First-principles data

r2SCAN meta-GGA gives Ba₃As₄O₁₂ in Im3̄m a volume of 12.5 Å³/atom.

r2SCAN+rVV10 predicts that ZnTeO4 in P21/c has a volume of 11.2 Å³/atom.